First-principles data

At the transition-state theory on optB88-vdW//r2SCAN+rVV10 (no better than guessing on published processes) level, the initial uptake of bis(ethylcyclopentadienyl)ruthenium after the inhibitor acetylacetone (enol) (100 Pa; a layer with a one-molecule gap in each cell wherever it stays) on Cu2O(100) with 5.6 bridging OH per nm² (a model of copper's native oxide) versus methylated amorphous SiO2 (a model of SiOCH), with 2.8 Si-CH3 and 1.4 OH per nm² (precursor at 10 Pa) (remark: r2SCAN+rVV10 missed its lab check on sticking probabilities; first steps on ideal surfaces, not a film's selectivity; one patch of a glass that a learned potential made; the slab may have a lower form; this approach missed its lab check on selectivity; uptake on SiOCH may be too high; uptake on oxidised Cu may be too low) shows a log10(rate on oxidised Cu / rate on SiOCH) at 250 °C of 5.9 and a log10(rate on oxidised Cu / rate on SiOCH) at 350 °C of 4.2.